Computed values

According to r2SCAN+rVV10, K2Sb3Te6 in C2/m has a formation energy per atom of -0.44 eV per atom.
At the DFT-r2SCAN level, the (131) surface of La2GeSi2 in Cmcm shows a surface formation energy of 0.78 J/m^2.
According to DFT-r2SCAN, orthorhombic Pt<sub>2</sub>UCaGe<sub>2</sub> in Imm2, No. 44 has a total magnetic moment per atom of 0.00 μB per atom.
At the DFT-r2SCAN level, Cu2InAlSe2S2 in C2 shows a formation energy per atom of -0.72 eV per atom.